## ordered ScInAl0.5Ga1.5O6 (space group R3)
SevenNet-0 (machine-learned potential) results
Debye temperature (elastic): 515.5 K

## C15 HfZn2, Sc atom occupying a Hf lattice site (ScHf), 1 of 8 replaced
DFT-PBEsol results
substitution energy E_sub: -0.23 eV

## BaAlSiH (11-20) (space group P3m1), film thickness 4.3 Å
MACE-MPA-0 (machine-learned potential) results
γ_surf: 0.79 J/m²

## MoNbN2 (space group P-6m2), neutral Nb on the Mo site (NbMo), 36-atom supercell
DFT-PBEsol results
mean density of states in a window of roughly ±0.4 eV centred on E_F: 0.407 states/eV per atom

## HfSeTe, neutral Te-on-Se antisite in a sheet, under +4.8% of biaxial strain in its plane, 36-atom cell, from the pure elements
WC results
remark: doubtful: it includes the strain energy of another functional's geometry
formation energy E_f: 0.74 eV

## HfO2 (100) (space group Pca21), film thickness 5.3 Å
DFT-PBE results
average nearest-neighbour interatomic distance: 2.005 Å
height difference between the highest and lowest nuclei in the film: 4.559 Å
shortest nearest-neighbor distance: 1.989 Å

## TiOCl (space group Pmmn), freestanding sheet, 1-layer
r2SCAN+D3(BJ) results
mean density of states in a window of roughly ±0.2 eV centred on E_F: 0.508 states/eV per atom

## SrAl2Si2 (10-11) (space group P-3m1), film thickness 9.8 Å
PBE+D3 results
remark: doubtful: it includes the strain energy of another functional's geometry
γ_surf: 1.11 J/m²

## NiCu (space group C2/m), (110) surface, 4.8 Å film
PET-OMat-S (machine-learned potential) results
γ_surf: 2.23 J/m²

## Sc2O3 (space group P-3m1), (0001) surface, 11.1 Å film
SevenNet-0 (machine-learned potential) results
γ_surf: 0.39 J/m²

## ordered GeS0.2Se0.2Te0.6 (010) (space group Cm), film thickness 4.1 Å
DFT (LDA) results
remark: doubtful: it includes the strain energy of another functional's geometry
γ_surf: 0.37 J/m²

## boron subarsenide (B6As), Si atom occupying a B lattice site (SiB) (next to 6 B), 1 of 24 replaced
DFT-PBE results
a: 6.203 Å
c: 12.17 Å
mean dopant-site bond length (CN = 6): 2.052 Å
relative change in volume per atom: 3.953 %